Computed values

When Ce₂PuHf₃N₆ (C2/m, monoclinic) is calculated with r²SCAN, the 5f orbital population per Pu atom (occupied states) is 5.3, the normalized first moment of the occupied Pu 5f projected density of states about EF is -1.18 eV, the 5d orbital population per Hf atom (occupied states) is 2.1, the normalized first moment of the occupied Hf 5d projected density of states about EF is -4.20 eV, the 2p orbital population per N atom (occupied states) is 4.0 and the normalized first moment of the occupied N 2p projected density of states about EF is -4.17 eV.
When SrCuPdF₆ (C2, monoclinic) is calculated with r²SCAN+U, the 3d orbital population per Cu atom (occupied states) is 9.1, the occupied Cu 3d band center relative to the valence band maximum is -3.62 eV, the 4d orbital population per Pd atom (occupied states) is 8.3, the occupied Pd 4d band center relative to the valence band maximum is -1.59 eV, the 2p orbital population per F atom (occupied states) is 5.7 and the occupied F 2p band center relative to the valence band maximum is -3.67 eV.
We ran r²SCAN on Mg5WIr6 (Immm) and found that its 5d orbital population per W atom (occupied states) is 4.7, its normalized first moment of the occupied W 5d projected density of states about EF is -4.20 eV, its 5d orbital population per Ir atom (occupied states) is 8.4 and its normalized first moment of the occupied Ir 5d projected density of states about EF is -2.67 eV.
We ran r²SCAN on InNbF6 (R-3) and found that its 5s orbital population per In atom (occupied states) is 1.9, its occupied In 5s band center relative to the valence band maximum is -0.61 eV, its 5p orbital population per In atom (occupied states) is 0.3, its occupied In 5p band center relative to the valence band maximum is -4.70 eV, its 4d orbital population per Nb atom (occupied states) is 2.2 and its occupied Nb 4d band center relative to the valence band maximum is -5.70 eV.
When trilithium diindium tris(phosphate) (Li₃In₂(PO₄)₃) (R3̄, rhombohedral) is calculated with r²SCAN, the 2p orbital population per O atom (occupied states) is 5.0 and the occupied O 2p band center relative to the valence band maximum is -2.52 eV.
We ran r²SCAN+rVV10 on Cs₃Pm₃PaS₈ (R3̄m, rhombohedral) and found that its 3p orbital population per S atom (occupied states) is 4.8 and its occupied S 3p band center relative to the valence band maximum is -3.39 eV.
When Ba₄N₁₂Te (R3̄, rhombohedral) is calculated with r²SCAN, the 5p orbital population per Te atom (occupied states) is 5.3 and the normalized first moment of the occupied Te 5p projected density of states about EF is -2.35 eV.
When YZrCo₄ (F4̄3m, cubic) is calculated with r²SCAN, the 4d orbital population per Y atom (occupied states) is 2.5, the normalized first moment of the occupied Y 4d projected density of states about EF is -2.61 eV, the 4d orbital population per Zr atom (occupied states) is 3.1, the normalized first moment of the occupied Zr 4d projected density of states about EF is -2.46 eV, the 3d orbital population per Co atom (occupied states) is 7.8 and the normalized first moment of the occupied Co 3d projected density of states about EF is -2.27 eV.
When TlIn₂GaF₆ (R3̄, rhombohedral) is calculated with r²SCAN, the 6s orbital population per Tl atom (occupied states) is 1.8, the occupied Tl 6s band center relative to the valence band maximum is -3.54 eV, the 6p orbital population per Tl atom (occupied states) is 0.6, the occupied Tl 6p band center relative to the valence band maximum is -2.81 eV, the 5s orbital population per In atom (occupied states) is 1.6 and the occupied In 5s band center relative to the valence band maximum is -1.60 eV.
When Ti4NbRh5 (P4/mmm) is calculated with r²SCAN, the 3d orbital population per Ti atom (occupied states) is 2.8, the normalized first moment of the occupied Ti 3d projected density of states about EF is -2.71 eV, the 4d orbital population per Nb atom (occupied states) is 4.1, the normalized first moment of the occupied Nb 4d projected density of states about EF is -2.31 eV, the 4d orbital population per Rh atom (occupied states) is 8.3 and the normalized first moment of the occupied Rh 4d projected density of states about EF is -3.44 eV.
When RaPu(PO₄)₂ (C2/c, monoclinic) is calculated with r²SCAN+U, the 2p orbital population per O atom (occupied states) is 5.0 and the occupied O 2p band center relative to the valence band maximum is -2.48 eV.
When KTl₂OsBr₈ (P2/m, monoclinic) is calculated with r²SCAN+rVV10, the 3p orbital population per K atom (occupied states) is 6.0, the occupied K 3p band center relative to the valence band maximum is -13.20 eV, the 6s orbital population per Tl atom (occupied states) is 1.8, the occupied Tl 6s band center relative to the valence band maximum is -4.07 eV, the 6p orbital population per Tl atom (occupied states) is 1.0 and the 5d orbital population per Os atom (occupied states) is 6.2.
When EuMg₅Sb₄ (P3̄m1, trigonal) is calculated with r²SCAN+rVV10, the 5d orbital population per Eu atom (occupied states) is 1.5, the 4f orbital population per Eu atom (occupied states) is 6.9, the normalized first moment of the occupied Eu 4f projected density of states about EF is -0.24 eV, the 5s orbital population per Sb atom (occupied states) is 1.7, the normalized first moment of the occupied Sb 5s projected density of states about EF is -9.82 eV and the 5p orbital population per Sb atom (occupied states) is 4.7.
We ran r²SCAN on Ba₂AgGe (P2₁/m, monoclinic) and found that its 4p orbital population per Ge atom (occupied states) is 4.0 and its normalized first moment of the occupied Ge 4p projected density of states about EF is -1.33 eV.
We ran r²SCAN+rVV10 on K₂SnTa₆Br₁₈ (R3̄, rhombohedral) and found that its 3p orbital population per K atom (occupied states) is 6.0, its occupied K 3p band center relative to the valence band maximum is -14.33 eV, its 5s orbital population per Sn atom (occupied states) is 2.0, its occupied Sn 5s band center relative to the valence band maximum is -5.69 eV, its 5p orbital population per Sn atom (occupied states) is 1.4 and its 5d orbital population per Ta atom (occupied states) is 3.8.
When Nd2Bi (I4/mmm) is calculated with r²SCAN+rVV10, the 5d orbital population per Nd atom (occupied states) is 2.3, the normalized first moment of the occupied Nd 5d projected density of states about EF is -1.53 eV, the 6s orbital population per Bi atom (occupied states) is 1.6, the normalized first moment of the occupied Bi 6s projected density of states about EF is -11.10 eV, the 6p orbital population per Bi atom (occupied states) is 3.7 and the normalized first moment of the occupied Bi 6p projected density of states about EF is -2.70 eV.
We ran r²SCAN+rVV10 on Na₆SrCl₈ (Fm3̄m, cubic) and found that its 3p orbital population per Cl atom (occupied states) is 5.8 and its occupied Cl 3p band center relative to the valence band maximum is -0.80 eV.
When MnCo₆As₄ (P6̄m2, hexagonal) is calculated with r²SCAN, the 3d orbital population per Mn atom (occupied states) is 5.4, the normalized first moment of the occupied Mn 3d projected density of states about EF is -3.77 eV, the 3d orbital population per Co atom (occupied states) is 8.0, the normalized first moment of the occupied Co 3d projected density of states about EF is -2.09 eV, the 4s orbital population per As atom (occupied states) is 1.6 and the normalized first moment of the occupied As 4s projected density of states about EF is -12.67 eV.
We ran r²SCAN+rVV10 on NaTlGa₂Cl₈ (R3̄, rhombohedral) and found that its 3p orbital population per Cl atom (occupied states) is 5.4 and its occupied Cl 3p band center relative to the valence band maximum is -1.19 eV.
We ran r²SCAN on AuGaS₂ (Fdd2, orthorhombic) and found that its 5d orbital population per Au atom (occupied states) is 9.6, its occupied Au 5d band center relative to the valence band maximum is -2.60 eV, its 4s orbital population per Ga atom (occupied states) is 1.0, its occupied Ga 4s band center relative to the valence band maximum is -7.73 eV, its 4p orbital population per Ga atom (occupied states) is 1.7 and its 3p orbital population per S atom (occupied states) is 4.6.
When K4AgPu3Se8 (R-3m) is calculated with r²SCAN+rVV10, the 3p orbital population per K atom (occupied states) is 6.0, the normalized first moment of the occupied K 3p projected density of states about EF is -13.83 eV, the 4d orbital population per Ag atom (occupied states) is 9.9, the normalized first moment of the occupied Ag 4d projected density of states about EF is -3.11 eV, the 6d orbital population per Pu atom (occupied states) is 2.2 and the 5f orbital population per Pu atom (occupied states) is 5.1.
When TiNbGaN (P6̄m2, hexagonal) is calculated with r²SCAN, the 3d orbital population per Ti atom (occupied states) is 2.7, the normalized first moment of the occupied Ti 3d projected density of states about EF is -2.87 eV, the 4d orbital population per Nb atom (occupied states) is 3.9, the normalized first moment of the occupied Nb 4d projected density of states about EF is -3.23 eV, the 4s orbital population per Ga atom (occupied states) is 1.1 and the normalized first moment of the occupied Ga 4s projected density of states about EF is -6.63 eV.
We ran r²SCAN on MgIr2Ga (P4/mmm) and found that its 5d orbital population per Ir atom (occupied states) is 8.3, its normalized first moment of the occupied Ir 5d projected density of states about EF is -2.50 eV, its 4s orbital population per Ga atom (occupied states) is 1.1, its normalized first moment of the occupied Ga 4s projected density of states about EF is -7.72 eV, its 4p orbital population per Ga atom (occupied states) is 2.3 and its normalized first moment of the occupied Ga 4p projected density of states about EF is -4.45 eV.
We ran r²SCAN on GaCr₂Ti₂S₈ (Imm2, orthorhombic) and found that its 4s orbital population per Ga atom (occupied states) is 1.0, its normalized first moment of the occupied Ga 4s projected density of states about EF is -8.88 eV, its 4p orbital population per Ga atom (occupied states) is 1.6, its 3d orbital population per Cr atom (occupied states) is 4.7, its normalized first moment of the occupied Cr 3d projected density of states about EF is -3.00 eV and its 3d orbital population per Ti atom (occupied states) is 2.7.